ordered In0.5Ga0.5As0.5Sb0.5 [R3m] by revPBE => lowest optical phonon at the zone centre (negative if imaginary) 43.23 cm⁻¹
ordered Sc0.5Ga0.5N [P3m1], P = 3 GPa by AM05 => theoretical band gap 2.15 eV